Calculated properties

[HSE06 (partly with r2SCAN force constants) + T-matrix and Boltzmann transport] zinc oxide (ZnO), C_O center, defect charge +3, 1 unpaired spin, C shifted off its lattice site, akin to an interstitial-vacancy complex, no phonon scattering by electrons or holes, 1E20 defects/cc (remark: the same calculation in r2SCAN missed its lab check on dopants that give free carriers; the defect's scattering is probably a little low; leaves out scattering by the defect's spin or reorientation; rough, as an atom is too loosely held to be harmonic): ⟨τph-def⁻¹⟩ at 1.5 THz (IFC perturbation only) = 140 ns⁻¹, ⟨τph-def⁻¹⟩ at 2 THz (IFC perturbation only) = 100 ns⁻¹, ⟨τph-def⁻¹⟩ at 3 THz (IFC perturbation only) = 150 ns⁻¹, ⟨τph-def⁻¹⟩ at 4 THz (IFC perturbation only) = 140 ns⁻¹
[HSE06 (partly with r2SCAN force constants) + T-matrix and Boltzmann transport] BN (space group F-43m), interstitial C, charge -1, 1 unpaired electron, no free-carrier scattering, 1e20 defects/cm³ (remark: the same calculation in r2SCAN missed its lab check on dopants that give free carriers; the defect's scattering is probably a little low; leaves out scattering by the defect's spin or reorientation; from a small supercell, whose images affect the defect strongly): ⟨τph-def⁻¹⟩ at 3 THz (IFC perturbation only) = 0.27 ns⁻¹, ⟨τph-def⁻¹⟩ at 4 THz (IFC perturbation only) = 0.96 ns⁻¹, ⟨τph-def⁻¹⟩ at 6 THz (IFC perturbation only) = 8.1 ns⁻¹, ⟨τph-def⁻¹⟩ at 8 THz (IFC perturbation only) = 150 ns⁻¹, ⟨τph-def⁻¹⟩ at 12 THz (IFC perturbation only) = 110 ns⁻¹, ⟨τph-def⁻¹⟩ at 16 THz (IFC perturbation only) = 94 ns⁻¹
[PBEsol (partly with r2SCAN force constants) + T-matrix and Boltzmann transport] beta-Si3N4 (space group P63/m), Cd on Si's site, charge -2, no free-carrier scattering, 1e20 defects/cm³ (remark: the same calculation in r2SCAN missed its lab check on dopants that give free carriers; the defect's scattering is probably a little low; this method makes the pure crystal's conductivity far too high): ⟨τph-def⁻¹⟩ at 2 THz (IFC perturbation only) = 4.2 ns⁻¹, ⟨τph-def⁻¹⟩ at 3 THz (IFC perturbation only) = 50 ns⁻¹, ⟨τph-def⁻¹⟩ at 4 THz (IFC perturbation only) = 180 ns⁻¹, ⟨τph-def⁻¹⟩ at 6 THz (IFC perturbation only) = 260 ns⁻¹, ⟨τph-def⁻¹⟩ at 8 THz (IFC perturbation only) = 190 ns⁻¹, ⟨τph-def⁻¹⟩ at 12 THz (IFC perturbation only) = 140 ns⁻¹
[PBEsol (partly with r2SCAN force constants) + T-matrix and Boltzmann transport] rutile tin dioxide, Fe_i center, 1 × 10^20 defects per cm^3, each with charge +2 and 4 unpaired electrons, no phonon scattering by free carriers (remark: the same calculation in r2SCAN missed its lab check on dopants that give free carriers; the defect's scattering is probably a little low; leaves out scattering by the defect's spin or reorientation): ⟨τph-def⁻¹⟩ at 1.5 THz (IFC perturbation only) = 3.6 ns⁻¹, ⟨τph-def⁻¹⟩ at 2 THz (IFC perturbation only) = 16 ns⁻¹, ⟨τph-def⁻¹⟩ at 3 THz (IFC perturbation only) = 110 ns⁻¹, ⟨τph-def⁻¹⟩ at 4 THz (IFC perturbation only) = 97 ns⁻¹, ⟨τph-def⁻¹⟩ at 6 THz (IFC perturbation only) = 100 ns⁻¹, ⟨τph-def⁻¹⟩ at 8 THz (IFC perturbation only) = 170 ns⁻¹
[HSE06 (partly with r2SCAN force constants) + T-matrix and Boltzmann transport] monoclinic gallium(III) oxide, Mo_Ga center, tetrahedral Ga site, charge state +1, 2 unpaired electrons, free-carrier scattering excluded, 1×10²⁰ cm⁻³ defects (remark: the same calculation in r2SCAN missed its lab check on dopants that give free carriers; the defect's scattering is probably a little low; leaves out scattering by the defect's spin or reorientation; the longest shear waves are probably too slow): ⟨τph-def⁻¹⟩ at 1 THz (IFC perturbation only) = 1.6 ns⁻¹
[PBEsol (partly with r2SCAN force constants) + T-matrix and Boltzmann transport] aluminum antimonide (AlSb), N_Sb center, q = -1, 1 unpaired spin, defect density 1e20 cm⁻³, without phonon-carrier scattering (remark: the same calculation in r2SCAN missed its lab check on dopants that give free carriers; the defect's scattering is probably a little low; leaves out scattering by the defect's spin or reorientation): ⟨τph-def⁻¹⟩ at 0.5 THz (IFC perturbation only) = 0.18 ns⁻¹, ⟨τph-def⁻¹⟩ at 1 THz (IFC perturbation only) = 4.1 ns⁻¹, ⟨τph-def⁻¹⟩ at 1.5 THz (IFC perturbation only) = 23 ns⁻¹, ⟨τph-def⁻¹⟩ at 2 THz (IFC perturbation only) = 90 ns⁻¹, ⟨τph-def⁻¹⟩ at 3 THz (IFC perturbation only) = 73 ns⁻¹